First-principles data

1. ScNiAl intermetallic in Imma: r2SCAN net transport spin polarization along the majority-spin direction 0.00 %, ħω_p (minimum over directions) 3.35 eV, highest Drude plasma frequency along any direction 4.66 eV, ρλ figure of merit 13.1 10⁻¹⁶ Ω m², ρλ along the best axis 11.3 10⁻¹⁶ Ω m², ρλ along the worst axis 18.8 10⁻¹⁶ Ω m²
2. yttrium ruthenium silicide (YRuSi) in P4/nmm: r2SCAN net transport spin polarization along the majority-spin direction 0.00 %, ħω_p (minimum over directions) 3.45 eV, highest Drude plasma frequency along any direction 3.46 eV, ρλ figure of merit 16.4 10⁻¹⁶ Ω m², ρλ along the best axis 16.1 10⁻¹⁶ Ω m², ρλ along the worst axis 17.0 10⁻¹⁶ Ω m²
3. Sc4Fe3Co5 intermetallic in P-6m2: r2SCAN net transport spin polarization along the majority-spin direction 41 %, ħω_p (minimum over directions) 2.90 eV, highest Drude plasma frequency along any direction 3.02 eV, ρλ figure of merit 17.4 10⁻¹⁶ Ω m², ρλ along the best axis 17.1 10⁻¹⁶ Ω m², ρλ along the worst axis 17.6 10⁻¹⁶ Ω m²
4. WRh intermetallic in Pmma: r2SCAN net transport spin polarization along the majority-spin direction 0.00 %, ħω_p (minimum over directions) 6.29 eV, highest Drude plasma frequency along any direction 7.41 eV, ρλ figure of merit 6.9 10⁻¹⁶ Ω m², ρλ along the best axis 5.8 10⁻¹⁶ Ω m², ρλ along the worst axis 8.1 10⁻¹⁶ Ω m²
5. CoAl2 intermetallic in Fm-3m: r2SCAN net transport spin polarization along the majority-spin direction 0.00 %, ħω_p (minimum over directions) 6.55 eV, highest Drude plasma frequency along any direction 6.55 eV, ρλ figure of merit 7.7 10⁻¹⁶ Ω m², ρλ along the best axis 7.7 10⁻¹⁶ Ω m², ρλ along the worst axis 7.7 10⁻¹⁶ Ω m²
6. nickel zirconium silicide (Ni2ZrSi) in P63/mmc: r2SCAN net transport spin polarization along the majority-spin direction 18 %, ħω_p (minimum over directions) 2.06 eV, highest Drude plasma frequency along any direction 4.02 eV, ρλ figure of merit 16.0 10⁻¹⁶ Ω m², ρλ along the best axis 13.1 10⁻¹⁶ Ω m², ρλ along the worst axis 29.3 10⁻¹⁶ Ω m²
7. zirconium cobalt silicide (ZrCo2Si2) in P4/nmm: r2SCAN net transport spin polarization along the majority-spin direction 0.00 %, ħω_p (minimum over directions) 2.53 eV, highest Drude plasma frequency along any direction 4.01 eV, ρλ figure of merit 14.6 10⁻¹⁶ Ω m², ρλ along the best axis 12.0 10⁻¹⁶ Ω m², ρλ along the worst axis 25.9 10⁻¹⁶ Ω m²
8. HfCoRu2Al2 intermetallic in P-3m1: r2SCAN net transport spin polarization along the majority-spin direction 0.00 %, ħω_p (minimum over directions) 3.59 eV, highest Drude plasma frequency along any direction 4.11 eV, ρλ figure of merit 16.5 10⁻¹⁶ Ω m², ρλ along the best axis 15.0 10⁻¹⁶ Ω m², ρλ along the worst axis 20.8 10⁻¹⁶ Ω m²
9. LaNi2Ru3 intermetallic in P6/mmm: r2SCAN net transport spin polarization along the majority-spin direction -11 %, ħω_p (minimum over directions) 4.19 eV, highest Drude plasma frequency along any direction 5.21 eV, ρλ figure of merit 8.5 10⁻¹⁶ Ω m², ρλ along the best axis 8.2 10⁻¹⁶ Ω m², ρλ along the worst axis 9.4 10⁻¹⁶ Ω m²
10. NiRu4Al5 intermetallic in P4/m: r2SCAN net transport spin polarization along the majority-spin direction 0.00 %, ħω_p (minimum over directions) 4.80 eV, highest Drude plasma frequency along any direction 5.69 eV, ρλ figure of merit 10.1 10⁻¹⁶ Ω m², ρλ along the best axis 7.2 10⁻¹⁶ Ω m², ρλ along the worst axis 12.6 10⁻¹⁶ Ω m²
11. NiRu2Al3 intermetallic in P-3m1: r2SCAN net transport spin polarization along the majority-spin direction 0.00 %, ħω_p (minimum over directions) 4.71 eV, highest Drude plasma frequency along any direction 5.37 eV, ρλ figure of merit 14.8 10⁻¹⁶ Ω m², ρλ along the best axis 13.7 10⁻¹⁶ Ω m², ρλ along the worst axis 17.5 10⁻¹⁶ Ω m²
12. MoReIr2 in Pmm2: r2SCAN net transport spin polarization along the majority-spin direction 0.00 %, ħω_p (minimum over directions) 5.46 eV, highest Drude plasma frequency along any direction 6.89 eV, ρλ figure of merit 8.9 10⁻¹⁶ Ω m², ρλ along the best axis 7.1 10⁻¹⁶ Ω m², ρλ along the worst axis 12.7 10⁻¹⁶ Ω m²